Calculated properties

With r2SCAN on r2SCAN+rVV10 geometries, we obtain for a surface Rh atom (bonded to 9 Rh, and to N of the adsorbate; 0.3 Å above the adsorbate-free surface's top heavy atom; one of 3 alike) beside intact adsorbed HfCp(NMe2)3 on clean (111) surface of rhodium (surface coverage 1.01 nm⁻²) a Bader charge of Rh (ground state) of 0.00 e and a Bader charge of Rh (with the core hole, counting its charge) of -0.09 e. With DFT-r2SCAN, we obtain for vacancy-mediated Rh diffusion in cubic NiAl (nickel monoaluminide) (Pm$\bar{3}$m, no. 221) (substituting for Al, as a complex with a vacant Al site) a Bader charge of Rh (in the lowest state) of -1.20 e, a magnetic moment of Rh (in the lowest state) of 0.0 μB, a relaxation volume (in the lowest state) of -6.3 Å³, a shortest Rh-Ni distance (in the lowest state) of 2.57 Å and a shortest Rh-Al distance (in the lowest state) of 2.60 Å. Calculations on Rh single atom on pristine 1H-phase MoTe$_{2}$ monolayer, free-standing (adsorbed state, relaxed) with r2SCAN+rVV10 yield a Bader charge of Rh of -0.25 e, a Hirshfeld moment of Rh of 0.53 μB, a net spin moment of 1 μB, a shortest Rh-Te distance of 2.49 Å and a shortest Rh-Mo distance of 2.89 Å. Calculations on isolated Rh atom on substrate-free single-layer h-BN with a 21.8° misorientation tilt boundary of pentagons and heptagons having homonuclear N-N bonds (as adsorbed, bottom-side approach) with r2SCAN+rVV10 yield a Bader charge of Rh of 0.66 e, a Hirshfeld moment of Rh of 0.86 μB, a net spin moment of 1 μB and a shortest Rh-N distance of 1.90 Å. With DFT-r2SCAN, we obtain for one extra Rh atom in 7% F fluorosilicate glass (SiOF) (charge: +1, configurational average over supercells) (remark: the glass is a bond-switching model) a Bader charge of Rh (at the transition state of migration) of 0.77 e, a net spin moment (at the transition state of migration) of 2 μB, a distance from Rh to its nearest atom (at the transition state of migration) of 2.27 Å and a strain energy of the glass (at the transition state of migration) of 0.48 eV.